Within GGA-PBEsol, ordered InP0.25As0.75 (space group Pmm2) (-2.4% equibiaxial strain in (001)) is found to have a strain energy E_s of 8.037 meV per atom and an average of the two in-plane principal stresses (tension taken as positive) of -1.994 GPa. A 2D sheet of CuO (in-plane uniaxial ε = -1.2%, ⊥ shortest lattice translation) was studied in GGA-PBEsol, where its average DOS within approximately ±0.2 eV of the Fermi level equals 0.440 states/eV per atom and its uniaxial stress (tension positive) equals -0.906 N/m. Within r²SCAN, ε-HfH2 is found to have a second-order elastic constant C13 of 125.3 GPa, a second-order elastic constant C33 of 191.6 GPa, a second-order elastic constant C44 of 40.69 GPa, a Voigt-Reuss-Hill Poisson ratio ν_VRH of 0.423, a polycrystalline longitudinal elastic wave velocity v_l of 4.052 km/s and an isotropic aggregate V_S of 1.481 km/s. Within PBE+D4, Zn4Te2SSe (space group C2) (C2 atomic arrangement) is found to have a directional harmonic mean hole mass ⟨1/m_h*⟩⁻¹ of 0.285 m₀. A sheet of ZrTe2 (-0.75% biaxial strain in its plane) was studied in GGA-PBEsol (remark: without LO-TO splitting), where its highest-frequency Γ mode without LO–TO splitting equals 220 cm⁻¹. A 2D sheet of ordered W0.5Mo0.5Te2 (+2% in-plane biaxial strain) was studied in revPBE, where its effective mass of electrons equals 0.38 m₀. Within GGA-PBEsol, Ga2AlN3 (space group Cm) is found to have a density of 5.213 g/cm3, an average nearest-neighbor distance of 1.912 angstrom, a cell parameter a of 5.459 angstrom, a b-axis lattice constant of 9.455 angstrom, a cell length c of 5.458 angstrom and a lattice parameter β (conventional cell) of 109.5 deg. Within GGA-PBE, HfCoNiSi2 (space group I-4m2) (+3.6% shear strain between [001] and [110]) is found to have an average DOS within approximately ±0.2 eV of the Fermi level of 0.538 states/eV per atom, a spin polarization near E_F of 9.10 % and a maximum site-projected spin moment of 0.522 Bohr magnetons. Ag2PdSn (space group Pm) ([001] axis strained uniaxially by -1%) was studied in GGA-PBEsol, where its V/N equals 17.2 Å³/atom. rhodochrosite (MnCO3) (+1% equibiaxial strain in (10-10)) was studied in r²SCAN, where its cell length c equals 15.67 angstrom, its density equals 3.696 g/cm3, its average nearest-neighbor distance equals 1.471 angstrom, its shortest bond length from O to its first coordination sphere equals 1.292 angstrom, its largest O–ligand distance in the first coordination shell equals 1.293 angstrom and its lattice strain Δd/d_0 of the (10-10) planes equals -0.808 %. Measurements on unstrained MnCO3 (rhodochrosite, R-3c) find a = 4.777, c = 15.664 Å and a density of 3.7 g/cm³ (at STP). Within rev-vdW-DF2, MgGeO2 (space group Cm) is found to have an average nearest-neighbor distance at the 4-coordinate Mg site of 2.097 angstrom. Within DFT-LDA, Sc2InN3 (space group P-3m1) is found to have an effective mass of electrons of 0.50 m₀. Cd3B2Si3C2 (space group P-6m2) was studied in PET-MAD-S 1.6 (machine-learned potential), where its V/N equals 14.3 Å³/atom. Within BLYP, TiMo2N3 (space group P-3m1) (remark: doubtful: it includes the strain energy of another functional's geometry) is found to have a formation energy of -0.91 eV atom⁻¹. MgCuAsBr (space group P4/mmm) was studied in PW91+SOC, where its average DOS within approximately ±0.2 eV of the Fermi level equals 0.597 states/eV per atom and its average electron speed at the Fermi level equals 4.341 10⁵ m/s. Within PBE+D3(BJ), ScNbAs2Cl2 (space group P-6m2) is found to have a V/N of 19.9 Å³/atom.